Calculated properties

DFT (PBEsol) gives orthorhombic CoNi4Cu3 (Cmmm, orthorhombic) (at the lattice parameters of CoNi4Ag3) a magnetic moment per atom of 0.50 μ_B/atom.

r2SCAN meta-GGA predicts that Hf4TiNbN6 (P3m1) (+3.6% shear strain between [0001] and [1-100]) has a mean NN distance of 2.179 Å, a shortest bond length from Nb to its first coordination sphere of 2.216 Å and a longest Nb–X distance (X = first-shell neighbor) of 2.284 Å.

DFT (PBEsol) gives orthorhombic Na2SiSe3 (Cmc2_1, orthorhombic) a m_h* (harmonic average over directions) of 0.984 mₑ.

DFT (PBEsol) gives monoclinic Ru4Fe2NiAl7 (C2/m, monoclinic) a mean bond length between the Fe site and its 8 nearest neighbours of 2.539 Å.